Simulation summary

PBEsol+DMFT at 600 K, paramagnetic gives Fe1 O7 Ti2 V1 (P1̄) (double counting: following, kelvin: 600) a paramagnetic bandgap E_g calculated with DMFT of 0.7 eV, a largest long-time local moment (z component, paramagnetic DMFT) of 4.7 Bohr magnetons and a largest DMFT instantaneous on-site magnetic moment (z component) of 4.73 Bohr magnetons.

DD-r²SCANH with spin-orbit coupling gives Nb1 O4 Rh1 (Imma) a calculated energy gap of 1.66 eV.

r²SCAN with independent particles and HSE06's gap gives Cu6 S8 Ta1 V1 (F4̄3m) (gap: HSE06, wavelength: 589, thickness: 500) an IPA optical dielectric constant of 6.56.

r²SCAN+rVV10 predicts that H2 Na4 O4 (Cmce) has a cell volume per atom of 11.1 Å^3/atom.

DFT (r2SCAN) predicts that Gd2 Pt1 Rh1 (Fm3̄m) has a K_0 of 113 GPa.

DFT (r2SCAN) gives O12 Th3 Y4 (P1̄) a cell volume per atom of 15.2 Å^3/atom.

DFT (r2SCAN) predicts that B1 Ca1 Fe1 O4 (Cm) has a volumetric mass density of 3.66 g/cm^3, a formation energy with respect to competing phases of 49 meV per atom and a cohesive energy E_c of 6.00 eV/atom.

DFT (r2SCAN) predicts that B2 Os1 Yb1 (Pnma) has a cell volume per atom of 12.0 Å^3/atom.

DFT (r2SCAN) predicts that Ag1 K1 O2 (P4/mmm) has a ΔH_f of -0.56 eV/atom.

DFT (r2SCAN) predicts that Ba1 In2 Mn1 O5 (I4/mcm) has a max. atomic moment of 3.72 Bohr magnetons, a magnetisation μ_0M of 0.00 T and a FM stabilisation energy against the most favourable competing order of -37 meV per magnetic atom.

r²SCAN+rVV10 predicts that K2ReI6 (P21/c) has a calculated direct gap E_g^dir of 1.58 eV.

DFT (PBEsol) predicts that MnNi3Be4 (I4/mmm) has a volumetric mass density of 6.27 g/cm^3 and a density of states at the Fermi energy of 0.44 per eV per atom.

DFT (r2SCAN) predicts that F1 Li1 O4 P1 V1 (P1̄) has a ΔH_f of -2.72 eV/atom.

DFT (PBE) predicts that Rb2HfS3 (C2/m) has a volumetric mass density of 3.50 g/cm^3, a formation energy with respect to competing phases of -133 meV per atom and a cohesive energy E_c of 4.29 eV/atom.

r²SCAN+rVV10 predicts that NaAgHgO2 (I4mm) has a calculated energy gap of 0.00 eV.

DFT (r2SCAN) gives Bi5 Cd4 (R3̄m) a ΔH_f of 0.08 eV/atom.

hybrid DFT (HSE06) gives Cl7 Ga1 Te1 (P3) a calculated direct gap E_g^dir of 4.23 eV.

DFT (r2SCAN) gives B2 Ce3 N4 (Immm) (ISPIN = 1) a K_0 of 164 GPa.

PBE0 predicts that Be1 C1 O3 (P4₁22) has a cell volume per atom of 10.2 Å^3/atom.

DD-RSH-CAM with spin-orbit coupling gives Al1 Br6 Sb1 (Cm) a calculated E_g^dir − E_g (DD-RSH-CAM) of 0.04 eV.

DFT (PBE) predicts that B4 Dy1 Ni4 (P4₂/n) has a K_0 of 192 GPa.

DFT (r2SCAN) predicts that Be4 F6 O1 (C2) has a ΔH_f of -3.38 eV/atom.

DFT (r2SCAN) predicts that B2 Co2 Gd1 (I4/mmm) has a ΔH_f of -0.48 eV/atom.

DFT (PBE) predicts that Ba3V2O8 (R-3m) has a volumetric mass density of 5.03 g/cm^3 and a cohesive energy E_c of 6.08 eV/atom. Experiment gives it a density of 5.2 g/cm³ (Sr3(PO4)2 type, single crystal, X-ray density, X-ray diffraction).